Computed values

Q: What does RPBE ΔSCF on r2SCAN+rVV10 geometries give for an O atom (bonded to C, and to 2 Mo of the surface; O-C 1.29 Å, O-surface Mo 2.20 to 2.21 Å) of intact adsorbed Mo(CO)6 on Mo(110), with half a layer of O in threefold hollows (2×1) (coverage 0.89 per nm²) (remark: its lab check passed, but had no case like this; at best metastable, as a reacted form is lower)?
A: The core-level O 1s binding energy (from the Fermi level, calibrated to one measured line) is 531.64 eV.

Task: estimate the PBEsol ΔSCF on r2SCAN+rVV10 geometries result for a surface O atom (bonded to 2 H and Zr; donating an H bond to S; 0.5 Å above the adsorbate-free surface's top heavy atom) beside reacted HexSH (split into C6H13S (on Zr) and H (on O)) on hydroxylated monoclinic ZrO2(-111), with 4.5 bridging OH per nm² (coverage 0.75 per nm²) (remark: its lab check passed, but had no case like this; other products may be lower).
Answer: core-level O 1s binding energy (from the vacuum level of the adsorbate-free surface, calibrated to one measured line) 537.86 eV and core-level O 1s binding-energy shift (relative to the substrate's own line) 3.03 eV

Task: estimate the PBEsol ΔSCF on r2SCAN+rVV10 geometries result for a surface O atom (bonded to H and Si, and to B of the adsorbate; donating an H bond to O; level with the adsorbate-free surface's top heavy atom) beside intact adsorbed BF3 on (101)-oriented α-cristobalite SiO$_{2}$ with a single-silanol surface concentration of 4.9 × 10¹⁴ cm⁻² (coverage = 0.61/nm2) (remark: its lab check passed, but had no case like this).
Answer: core-level O 1s binding energy (from the vacuum level of the adsorbate-free surface, calibrated to one measured line) 540.12 eV and core-level O 1s binding-energy shift (relative to the substrate's own line) 2.18 eV

Task: estimate the PBEsol ΔSCF on r2SCAN+rVV10 geometries result for a surface O atom (bonded to H and 2 Al, and to Mo of the adsorbate; donating 2 H bonds to O; level with the adsorbate-free surface's top heavy atom; one of 2 alike) beside the adsorbed product of the step O-H* + MoOCl4 → O-MoOCl3* + HCl on hydroxylated α-Al$_{2}$O$_{3}$(0001) (15.3 bridging OH/nm²) (coverage = 0.73/nm2) (remark: its lab check passed, but had no case like this; the product may have lower forms).
Answer: core-level O 1s binding energy (from the vacuum level of the adsorbate-free surface, calibrated to one measured line) 535.94 eV and core-level O 1s binding-energy shift (relative to the substrate's own line) 1.60 eV

Q: What does r2SCAN ΔSCF on r2SCAN+rVV10 geometries give for a surface O atom (bonded to H and 2 Zn; accepting an H bond from O; 1.8 Å below the surface's top heavy atom; one of 2 alike) of amorphous InGaZnO4 with 6.9 OH per nm² (remark: its lab check passed, but had no case like this; one small patch, and a learned potential made the glass; the surface is metastable, as it has a lower form)?
A: The core-level O 1s binding energy (from the vacuum level, calibrated to one measured line) is 536.45 eV, the core-level O 1s binding-energy shift (relative to the substrate's own line) is 1.90 eV, the initial-state part of the O 1s shift (relative to the substrate's own line) is 0.66 eV and the final-state (screening) part of the O 1s shift (relative to the substrate's own line) is 1.24 eV.

Q: What does HSE06 ΔSCF on r2SCAN+rVV10 geometries give for an O atom (bonded to C, and to Hf of the surface) of intact adsorbed HCOOH on a-HfO$_{2}$ (6.7 OH/nm²) (coverage = 0.84/nm2) (remark: its lab check passed, but had no case like this; one small patch, and a learned potential made the glass; at best metastable, as a reacted form is lower; less sure, as electrons probably drifted into a level that the hole pulls down)?
A: The core-level O 1s binding energy (from the vacuum level of the adsorbate-free surface, calibrated to one measured line) is 537.62 eV and the core-level O 1s binding-energy shift (relative to the substrate's own line) is 3.27 eV.

Q: What does r2SCAN ΔSCF on r2SCAN+rVV10 geometries give for an O atom (in O2; bonded to O, and to 2 Ir of the surface) of reacted O3 (split into O2 (on Ir) and O (on Ir)) on Ir(111), with a quarter layer of O in fcc hollows (2×2) (coverage 0.98 per nm²) (remark: other products may be lower)?
A: The core-level O 1s binding energy (from the Fermi level, calibrated to one measured line) is 531.22 eV.

Q: What does r2SCAN ΔSCF on r2SCAN+rVV10 geometries give for an O atom (bonded to H and C) of gaseous ethanol (EtOH) (gas phase, single molecule)?
A: The core-level O 1s binding energy (from the vacuum level, calibrated to one measured line) is 538.76 eV, the core-level O 1s binding-energy shift (relative to O bonded to 2 H in gaseous H2O) is -1.13 eV, the initial-state part of the O 1s shift (relative to O bonded to 2 H in gaseous H2O) is -0.18 eV and the final-state (screening) part of the O 1s shift (relative to O bonded to 2 H in gaseous H2O) is -0.95 eV.

Task: estimate the r2SCAN ΔSCF on r2SCAN+rVV10 geometries result for an O atom (bonded to C and Pd; one of 4 alike) of gaseous bis(acetylacetonato)palladium (Pd(acac)2) (gas phase, single molecule) (remark: its lab check passed, but lacked some of these elements).
Answer: core-level O 1s binding energy (from the vacuum level, calibrated to one measured line) 537.12 eV, core-level O 1s binding-energy shift (relative to O bonded to 2 H in gaseous H2O) -2.78 eV, initial-state part of the O 1s shift (relative to O bonded to 2 H in gaseous H2O) 0.20 eV and final-state (screening) part of the O 1s shift (relative to O bonded to 2 H in gaseous H2O) -2.98 eV

Task: estimate the r2SCAN ΔSCF on r2SCAN+rVV10 geometries result for an O atom (in ClMoO2; bonded to Mo; accepting an H bond from O; one of 2 alike) of the adsorbed product of the step O-H* + MoO2Cl2 → O-MoO2Cl* + HCl on GaN(0001) with 0.75 ML OH and 0.25 ML H$_{2}$O together capping every top Ga atom (coverage = 0.95/nm2) (remark: its lab check passed, but had no case like this; the slab has an unscreened polarization field; the surface is metastable, as it has a lower form; the slab's own field lowers the top's lines by roughly 0.2 eV against the substrate's; the product may have lower forms).
Answer: core-level O 1s binding energy (from the vacuum level of the adsorbate-free surface, calibrated to one measured line) 534.97 eV

Q: What does PBEsol ΔSCF on r2SCAN geometries give for an O atom (bonded to 1 Al at 1.84 Å and 2 Hf at 2.04 to 2.22 Å; bonded to the added Al; 2.0 Å into the monoclinic HfO2(010) from the electrode's outer plane) at Al on Ti's site (in the electrode's outer plane) in a stack of monoclinic HfO2(010) between TiN(001) electrodes with 3.7 more O per nm² (remark: atoms' shifts narrowly missed their lab check; one small model of the interface; the oxide's binding energies are probably too high)?
A: The core-level O 1s binding energy (from the Fermi level, calibrated to one measured line) is 530.69 eV.

Q: What does r2SCAN ΔSCF on r2SCAN+rVV10 geometries give for a surface O atom (bonded to 4 Mg, and to W of the adsorbate; 0.5 Å above the adsorbate-free surface's top heavy atom) beside intact adsorbed WF6 on bare MgO(100) surface (coverage = 0.71/nm2) (remark: its lab check passed, but had no case like this; a bond of the surface opens; less sure, as electrons probably drifted into a level that the hole pulls down)?
A: The core-level O 1s binding energy (from the vacuum level of the adsorbate-free surface, calibrated to one measured line) is 535.59 eV, the core-level O 1s binding-energy shift (relative to the substrate's own line) is 1.72 eV and the final-state (screening) part of the O 1s shift (relative to the substrate's own line) is -0.38 eV.

Q: What does PBEsol ΔSCF on r2SCAN+rVV10 geometries give for a surface O atom (bonded to 3 Zn, and to Hf of the adsorbate; 1.0 Å below the adsorbate-free surface's top heavy atom; one of 2 alike) beside the adsorbed product of the step HfCl3* → HfCl2* + Cl* (earlier: HfCl4 dissociates at its bond to Cl) on clean wurtzite ZnO(10$\bar{1}$0) (coverage = 0.75/nm2) (remark: its lab check passed, but had no case like this; the product may have lower forms)?
A: The core-level O 1s binding energy (from the vacuum level of the adsorbate-free surface, calibrated to one measured line) is 535.89 eV and the core-level O 1s binding-energy shift (relative to the substrate's own line) is 0.27 eV.

Q: What does PBEsol ΔSCF on r2SCAN geometries give for an O atom (bonded to 2 Si at 1.62 Å with an angle of 128°; 4.3 Å into the amorphous SiO2 from the electrode's outer plane) in a stack of amorphous HfO2 and amorphous SiO2 between TiN(001) electrodes with 1.7 more O per nm² (remark: atoms' shifts narrowly missed their lab check; one small model of the interface; the oxide's binding energies are probably too high)?
A: The core-level O 1s binding energy (from the Fermi level, calibrated to one measured line) is 532.45 eV.

Task: estimate the r2SCAN ΔSCF on r2SCAN+rVV10 geometries result for an O atom (in CO; bonded to C, and to W of the surface) of the adsorbed product of the step CoCp(CO)2 → Co(C5H5)(CO)* + CO* on bare W(110) (coverage 0.88 per nm²) (remark: its lab check passed, but had no case like this; the product may have lower forms).
Answer: core-level O 1s binding energy (from the Fermi level, calibrated to one measured line) 530.98 eV

Task: estimate the PBEsol ΔSCF on r2SCAN+rVV10 geometries result for an O atom (in CO; bonded to C) of reacted COS (split into CO (on Ni) and S (on Al and Ni)) on bare NiAl(110) surface (coverage = 1.08/nm2) (remark: its lab check passed, but had no case like this; other products may be lower).
Answer: core-level O 1s binding energy (from the Fermi level, calibrated to one measured line) 532.43 eV

Task: estimate the RPBE ΔSCF on r2SCAN+rVV10 geometries result for an O atom (in O3Ru; bonded to Ru, and to Si of the surface) of reacted RuO4 (split into O3Ru (on Ni and Si) and O (on Si)) on clean (010)-oriented NiSi surface (Pnma convention, b shorter than a and c) (coverage = 0.89/nm2) (remark: its lab check passed, but had no case like this; the thin slab distorts; the surface is metastable, as it has a lower form; other products may be lower).
Answer: core-level O 1s binding energy (from the Fermi level, calibrated to one measured line) 529.18 eV

Task: estimate the r2SCAN ΔSCF on r2SCAN+rVV10 geometries result for an O atom (bonded to N, and to Si of the surface) of intact adsorbed N2O on Si-terminated bare CoSi$_{2}$(111) surface (outermost trilayer Si-Co-Si) (coverage = 0.91/nm2) (remark: its lab check passed, but had no case like this; at best metastable, as a reacted form is lower).
Answer: core-level O 1s binding energy (from the Fermi level, calibrated to one measured line) 531.36 eV

Task: estimate the r2SCAN ΔSCF on r2SCAN+rVV10 geometries result for an O atom (bonded to C, and to Rh of the surface) of intact adsorbed EtCOOH on clean (111) surface of rhodium (coverage = 1.01/nm2) (remark: its lab check passed, but had no case like this).
Answer: core-level O 1s binding energy (from the Fermi level, calibrated to one measured line) 532.18 eV

Q: What does r2SCAN ΔSCF on r2SCAN+rVV10 geometries give for an O atom (bonded to Al and 2 Ru of the surface; one of 3 alike) of reacted O3 (split into 3 × O (on Al and Ru)) on bare RuAl(110) surface (coverage = 1.00/nm2) (remark: its lab check passed, but had no case like this; other products may be lower)?
A: The core-level O 1s binding energy (from the Fermi level, calibrated to one measured line) is 529.68 eV.

Q: What does PBEsol ΔSCF on r2SCAN+rVV10 geometries give for an O atom (bonded to C, and to Si and Ti of the surface) of intact adsorbed acetone on clean (001) face of TiSi$_{2}$ in the C54 structure (coverage = 0.64/nm2) (remark: its lab check passed, but had no case like this; the thin slab distorts; the surface is metastable, as it has a lower form)?
A: The core-level O 1s binding energy (from the Fermi level, calibrated to one measured line) is 531.88 eV.

Task: estimate the r2SCAN ΔSCF result for an O atom (bonded to 4 Hf at 2.06 to 2.57 Å; 4.3 Å into the monoclinic HfO2(010) from the electrode's outer plane) in a stack of monoclinic HfO2(010) between W(110) electrodes with 5.6 more O per nm² (remark: atoms' shifts narrowly missed their lab check; one small model of the interface; the oxide's binding energies are probably too high).
Answer: core-level O 1s binding energy (from the Fermi level, calibrated to one measured line) 531.08 eV

Task: estimate the PBEsol ΔSCF on r2SCAN+rVV10 geometries result for a surface O atom (bonded to Ru, and to Si of the adsorbate; 0.8 Å above the adsorbate-free surface's top heavy atom) beside reacted SiHCl3 (split into Cl2Si (on O and Ru), H (on Ru) and Cl (on Ru)) on Ru(0001) slab with an ordered (2×2) overlayer of O adatoms in threefold hcp positions (¼ monolayer) (coverage = 0.99/nm2) (remark: its lab check passed, but had no case like this; other products may be lower).
Answer: core-level O 1s binding energy (from the Fermi level, calibrated to one measured line) 529.44 eV

Task: estimate the PBEsol ΔSCF on r2SCAN geometries result for an O atom (bonded to 2 Si at 1.64 to 1.67 Å with an angle of 94°; 4.2 Å into the amorphous SiO2 from the electrode's outer plane) in a stack of amorphous SiO2 between TiN(001) electrodes with 1.7 more O per nm² (remark: atoms' shifts narrowly missed their lab check; one small model of the interface; the oxide's binding energies are probably too high).
Answer: core-level O 1s binding energy (from the Fermi level, calibrated to one measured line) 532.42 eV

Task: estimate the r2SCAN ΔSCF on r2SCAN+rVV10 geometries result for a surface O atom (bonded to 3 Ti, and to Hf of the adsorbate; 1.2 Å below the adsorbate-free surface's top heavy atom; one of 2 alike) beside the adsorbed product of the step HfCl3* → HfCl2* + Cl* (earlier: HfCl4 dissociates at its bond to Cl) on bare, unpassivated (101) surface of the anatase polymorph of TiO$_{2}$ (coverage = 0.86/nm2) (remark: its lab check passed, but had no case like this; the product may have lower forms).
Answer: core-level O 1s binding energy (from the vacuum level of the adsorbate-free surface, calibrated to one measured line) 535.84 eV, core-level O 1s binding-energy shift (relative to the substrate's own line) 0.26 eV, initial-state part of the O 1s shift (relative to the substrate's own line) 0.03 eV and final-state (screening) part of the O 1s shift (relative to the substrate's own line) 0.23 eV

Task: estimate the PBEsol ΔSCF on r2SCAN geometries result for an O atom (bonded to 1 Ta at 1.97 Å and 2 Hf at 2.02 to 2.32 Å; 2.1 Å into the amorphous HfO2 from the electrode's outer plane) in a stack of TaN(001)/a-HfO$_{2}$/TaN(001) stack with 4.8 extra O atoms per nm² (remark: atoms' shifts narrowly missed their lab check; one small model of the interface; the stack has a lower, rebuilt form; the oxide's binding energies are probably too high).
Answer: core-level O 1s binding energy (from the Fermi level, calibrated to one measured line) 530.77 eV

Q: What does HSE06 ΔSCF on r2SCAN+rVV10 geometries give for an O atom (bonded to C and Si, and to Si of the surface) of intact adsorbed SiMe3(OMe) on bare Si(100), with buckled dimers (p(2×2)) (coverage 0.85 per nm²) (remark: its lab check passed, but had no case like this; at best metastable, as a reacted form is lower)?
A: The core-level O 1s binding energy (from the vacuum level of the adsorbate-free surface, calibrated to one measured line) is 538.88 eV.

Q: What does PBEsol ΔSCF on r2SCAN+rVV10 geometries give for an O atom (in ClMoO2; bonded to Mo) of the adsorbed product of the step MoO2Cl2 → MoO2Cl* + Cl* on clean Ge(100)-p(2×2) with buckled dimers (coverage = 0.78/nm2) (remark: its lab check passed, but had no case like this; the product may have lower forms; less sure, as electrons probably drifted into a level that the hole pulls down)?
A: The core-level O 1s binding energy (from the vacuum level of the adsorbate-free surface, calibrated to one measured line) is 535.51 eV.

Task: estimate the LAK ΔSCF on r2SCAN geometries result for an O atom (bonded to 4 Al at 1.82 to 2.14 Å; 4.4 Å into the amorphous Al2O3 from the electrode's outer plane) in a stack of a-Al$_{2}$O$_{3}$ between two Mo(110) contacts (6.2 extra O/nm²) (remark: atoms' shifts narrowly missed their lab check; one small model of the interface; the stack has a lower, rebuilt form; the oxide's binding energies are probably too high).
Answer: core-level O 1s binding energy (from the Fermi level, calibrated to one measured line) 533.13 eV